1. Tm$_2$MgGe$_2$ (P4/mbm, #127): r²SCAN, from the optical spectrum plasma energy of the free electrons 2.85 eV
2. La$_2$O (P4/mmm, #123): r²SCAN, from the optical spectrum plasma energy of the free electrons 5.46 eV
3. MnNiP (Pnma, #62): r²SCAN, from the optical spectrum plasma energy of the free electrons 3.05 eV
4. UFeSi (Pnma, #62): r²SCAN, from the optical spectrum plasma energy of the free electrons 2.52 eV
5. Mn$_2$B$_3$ (Cmcm, #63): r²SCAN, from the optical spectrum plasma energy of the free electrons 2.85 eV
6. Nb$_2$CuAl$_3$ (R$\bar{3}$m, #166): r²SCAN+rVV10, from the optical spectrum plasma energy of the free electrons 1.99 eV
7. Sc$_3$Hf$_2$N$_4$ (P$\bar{3}$m1, #164): r²SCAN, from the optical spectrum plasma energy of the free electrons 3.08 eV
8. Tb2InGe2 (P4/mbm): r²SCAN, from the optical spectrum plasma energy of the free electrons 3.60 eV
9. TiW$_5$ (Cmmm, #65): r²SCAN+D4, from the optical spectrum plasma energy of the free electrons 6.34 eV
10. Ti$_3$SnC$_2$ MAX phase (P6$_3$/mmc, #194): r²SCAN, from the optical spectrum plasma energy of the free electrons 4.00 eV
11. La3RhSn (Pnma): r²SCAN, from the optical spectrum plasma energy of the free electrons 1.62 eV
12. inverse Heusler Fe$_2$CoSi: r²SCAN, from the optical spectrum plasma energy of the free electrons 5.28 eV